{"compound": "AlNi", "space_group": "Pm-3m, cubic", "system": "Ta at the Al position, rich limits set by the pure elements or spontaneous vacancies, ignoring other compounds", "method": "r2SCAN", "remark": "not checked against measurements", "solution energy (Ni-rich, Ta from bulk Ta) [eV]": 0.04, "solution energy (Al-rich, Ta from bulk Ta) [eV]": 1.10}